When YInZn2Si2N6 (P1, No. 1) is calculated with DFT (PBE) (remark: doubtful: it includes the strain energy of another functional's geometry), the formation energy is -0.69 eV atom⁻¹.

We ran PET-OMat-S (machine-learned potential) on Pt3NiSiGe3 (Pm, No. 6) and found that its formation energy is -0.46 eV atom⁻¹.

We ran PET-OMat-S (machine-learned potential) on Cs2HgCl4 (cesium tetrachloromercurate) (P21, No. 4) and found that its formation energy is -1.60 eV atom⁻¹.

When YSc2Sb3 (Immm) is calculated with MACE-MPA-0 (machine-learned potential), the formation energy is -1.00 eV atom⁻¹.

We ran r2SCAN meta-GGA on Zr4CN3 (C2/m, No. 12) (remark: doubtful: it includes the strain energy of another functional's geometry) and found that its formation energy is -1.65 eV atom⁻¹.

When TiRuO3 (R3c, No. 161) is calculated with DFT-LDA (remark: doubtful: it includes the strain energy of another functional's geometry), the formation energy is -2.39 eV atom⁻¹.

When SrCa3Hg2Sn2 (P-4m2, No. 115) is calculated with DFT (PBE), the formation energy is -0.66 eV atom⁻¹.

When GeBiSbSe4 (R3m, No. 160) is calculated with rev-vdW-DF2, the formation energy is -0.29 eV atom⁻¹.

When ordered Hf0.25Zr0.75O2 (P-42m, No. 111) is calculated with DFT-LDA (remark: doubtful: it includes the strain energy of another functional's geometry), the formation energy is -3.84 eV atom⁻¹.

When ordered In0.8Al0.2Sb (R3m, No. 160) is calculated with PET-OMat-S (machine-learned potential), the formation energy is -0.11 eV atom⁻¹.

When ZnAg3 (Imm2, No. 44) is calculated with PET-MAD-S 1.6 (machine-learned potential), the formation energy is -0.02 eV atom⁻¹.

We ran DFT-LDA on ZrO2 (P42/nmc) (remark: doubtful: it includes the strain energy of another functional's geometry) and found that its formation energy is -3.88 eV atom⁻¹. In the lab, ZrO2 (baddeleyite, P21/c) shows a formation enthalpy of -1100.6 kJ/mol (298 K).

When Sn2GeSiC2N8 (Pm, No. 6) is calculated with DFT-LDA, the formation energy is 0.03 eV atom⁻¹.

We ran r2SCAN+rVV10 on SnHf2GeO8 (P2) (remark: doubtful: it includes the strain energy of another functional's geometry) and found that its formation energy is -2.93 eV atom⁻¹.

We ran r2SCAN+D3(BJ) on Hf2ZrTiCl12 (P-31m) (remark: doubtful: it includes the strain energy of another functional's geometry) and found that its formation energy is -2.04 eV atom⁻¹.

We ran r2SCAN meta-GGA on Hf3W3Mo2N8 (Pm, No. 6) and found that its formation energy is -0.93 eV atom⁻¹.

We ran revPBE on Ti2VC2N (I4mm, No. 107) (remark: doubtful: it includes the strain energy of another functional's geometry) and found that its formation energy is -1.05 eV atom⁻¹.

We ran PET-OMAD-S (machine-learned potential) on Hg4Zn2Se2STe3 (Pm, No. 6) and found that its formation energy is -0.26 eV atom⁻¹.

When ilmenite TiFeO3 is calculated with rSCAN (remark: doubtful: it includes the strain energy of another functional's geometry), the formation energy is -2.59 eV atom⁻¹. As measured, it has a formation enthalpy of -288.5 kcal/mol (ilmenite).

We ran r2SCAN meta-GGA on SnBiSbTe4 (R3m, No. 160) (remark: doubtful: it includes the strain energy of another functional's geometry) and found that its formation energy is -0.22 eV atom⁻¹.

When AlInSc2O6 (R3, No. 146) is calculated with DFT (PBEsol), the formation energy is -2.98 eV atom⁻¹.

We ran MACE-MPA-0+D3(BJ) (machine-learned potential) on Cd2P2O7 (cadmium pyrophosphate) (C2/m, No. 12) and found that its formation energy is -2.11 eV atom⁻¹.

We ran DFT (PBE) on IrPtSi2 (P21/m) and found that its formation energy is -0.74 eV atom⁻¹.

When ordered Ba0.5Sr0.5 (Cmmm, No. 65) is calculated with DFT (PBE) (remark: doubtful: it includes the strain energy of another functional's geometry), the formation energy is 0.01 eV atom⁻¹.